ScTaO4 in P2/m, neutral Ta vacancy, 24-atom cell by r2SCAN+rVV10 (remark: doubtful: the cell, or its vacuum, may be too small for this result) → net spin moment of the cell 3 μB, largest spin moment on one atom 0.636 μB
cubic Pb<sub>3</sub>SnMo<sub>12</sub> in Fm-3, no. 202 by r2SCAN meta-GGA → density of states within about 0.4 eV of the Fermi level 0.594 states/eV per atom, energy of mixing from Mo3Sn and Mo3Pb in the Pm-3n structure -0.415 meV/atom
hexagonal Sn<sub>3</sub>Cu<sub>10</sub> in P6<sub>3</sub>/m, no. 176, In<sub>Sn</sub>, substituted fraction x = 1/6 by r2SCAN meta-GGA (remark: doubtful) → density of states within about 0.4 eV of the Fermi level 0.215 states/eV per atom
CoPt3Ni3 in Imm2 by HSE06 hybrid DFT → volume 13.4 Å³ per atom
Fe2Ti3O8 in C2/m by SOGGA (remark: doubtful: it includes the strain energy of another functional's geometry) → formation energy -2.36 eV per atom
orthorhombic CuSrO<sub>2</sub> in Cmcm, no. 63, W<sub>Cu</sub>, substituted fraction x = 1/8 by r2SCAN+SOC → density of states within about 0.4 eV of the Fermi level 0.195 states/eV per atom
Hf3ZrMn2 in P4/mmm, neutral Zr vacancy, 24-atom cell by DFT (PBEsol) → density of states within about 0.4 eV of the Fermi level 1.306 states/eV per atom, spin polarisation near the Fermi level -2.65 %, largest spin moment on one atom 0.079 μB
AuAg3In8 in Pm-3m, (111) surface, 7.6 Å film by r2SCAN+SOC (remark: doubtful) → density of states within about 0.2 eV of the Fermi level 0.274 states/eV per atom
orthorhombic Ni<sub>2</sub>La<sub>3</sub>Ge<sub>2</sub>(100) slab in Immm, no. 71, 8.5 Å thin film by HISS → work function 3.09 eV
trigonal Zr<sub>2</sub>HfC<sub>3</sub> in P-3m1, no. 164 by WC → density of states within about 0.2 eV of the Fermi level 0.150 states/eV per atom
cubic Zn<sub>2</sub>AuZr in F-43m, no. 216, Ni<sub>Zn</sub> (next to 4 Au and 4 Zn), substituted fraction x = 1/16 by AM05 (remark: doubtful: it includes the strain energy of another functional's geometry) → substitution energy -0.16 eV
monoclinic ordered GaTe<sub>0.25</sub>S<sub>0.75</sub> in Cm, no. 8, P<sub>S</sub> (site 1 of 3), substituted fraction x = 1/12 by r2SCAN+D4 → substitution energy 1.69 eV
monoclinic ordered In<sub>0.875</sub>Ga<sub>0.125</sub>As<sub>0.5</sub>Sb<sub>0.5</sub> in Pm, no. 6, Te<sub>As</sub> (site 4 of 4), substituted fraction x = 1/8 by PET-OMat-S (machine-learned potential) → substitution energy -0.20 eV
SrBiF5 in C2/c, (110) surface, 8.4 Å film by HSE06 hybrid DFT → calculated smallest direct gap 6.528 eV
orthorhombic PtSbSe in Pmn2<sub>1</sub>, no. 31 by DFT (PBEsol) → calculated band gap 0.00 eV
MgPd2 in Pnma, (100) surface, 10.9 Å film by DFT-LDA (remark: doubtful) → work function 4.48 eV
rhombohedral Sc<sub>2</sub>Se<sub>3</sub> in R-3, no. 148, neutral Sc<sub>i</sub>, 40 atoms/cell by HSE06 hybrid DFT → calculated widest gap near the Fermi level 1.423 eV, calculated gap between filled and empty levels 0.000 eV; vs observed: undoped Sc2Se3 (Fddd): band gap = 2.13 eV
monoclinic SnPbSSe(010) slab in Cm, no. 8, 6.3 Å thin film by vdW-DF2 → ionization energy 4.82 eV
tetragonal Sn<sub>2</sub>Ni<sub>5</sub>Pt in I4/mmm, no. 139, Pb<sub>Sn</sub>, substituted fraction x = 1/8 by PET-OMAD-S (machine-learned potential) → substitution energy 1.37 eV
tetragonal Ir<sub>2</sub>ErSi<sub>2</sub> in I4/mmm, no. 139 by HSE06 hybrid DFT → magnetic moment 0.60 μB per atom
monoclinic Al<sub>6</sub>Ti(100) slab in C2/m, no. 12, 4.7 Å thin film by HSEsol → calculated band gap 0.00 eV
MgZn5SeTe5 in P3m1 by HSE06 hybrid DFT → calculated widest gap near the Fermi level 2.366 eV, calculated gap between filled and empty levels 2.366 eV
orthogersdorffite (NiAsS), (010) facet, 5.6 Å thin film by HSE06 hybrid DFT → density of states within about 0.2 eV of the Fermi level 0.548 states/eV per atom
ordered Mg<sub>0.25</sub>Zn<sub>0.75</sub>O, (100)-oriented slab, thickness ~11 Å, Cu replacing the outermost Zn atoms by DFT (PBEsol) → work function 4.95 eV
orthorhombic TiSnAg<sub>2</sub>S<sub>4</sub> in Pmn2<sub>1</sub>, no. 31, Li<sub>Sn</sub>, substituted fraction x = 1/4 by DD-r2SCANH (remark: doubtful) → calculated widest gap near the Fermi level 0.765 eV, net spin moment of the cell 1 μB
monoclinic TiHf<sub>2</sub>Se<sub>4</sub>Te<sub>2</sub> in C2/m, no. 12, two-dimensional crystal, 2-layer by MS0 → calculated band gap 0.00 eV
monoclinic HgCsBrI<sub>2</sub>(001) slab in P2<sub>1</sub>/m, no. 11, 8.2 Å thin film by DFT-LDA (remark: doubtful: it includes the strain energy of another functional's geometry) → surface energy 0.07 J/m²
monoclinic ordered Sc<sub>0.875</sub>Ga<sub>0.125</sub>N in C2/m, no. 12, neutral H<sub>i</sub>, 32-atom supercell, referenced to the pure elements by r2SCAN meta-GGA → formation energy 0.91 eV
Au3In4Sn2 in I-4m2, neutral C interstitial, 45-atom cell, from the pure elements by DFT (PBEsol) (remark: doubtful) → formation energy 3.85 eV
trigonal ordered TaMoSe<sub>2.5</sub>Te<sub>1.5</sub> in P3m1, no. 156, neutral Ta<sub>Mo</sub> (next to 6 Se), 36-atom supercell, referenced to the pure elements by DFT (PBEsol) (remark: doubtful: it includes the strain energy of another functional's geometry) → formation energy -0.69 eV
rhombohedral WNb<sub>2</sub>TaC<sub>4</sub>(11-20) slab in R3m, no. 160, 4.7 Å thin film by r2SCAN+SOC → density of states within about 0.2 eV of the Fermi level 0.532 states/eV per atom
cubic NiV<sub>7</sub> in Im-3m, no. 229 by r2SCAN meta-GGA → lattice constant a 5.890 Å